DFT results

We ran HISS on a (110) surface slab of calcium tin selenide Ca₃SnSe₄ (roughly 12 Å in thickness, corresponding to a {100} face of the cubic parent) and found that its conduction band minimum below the vacuum level is 2.43 eV.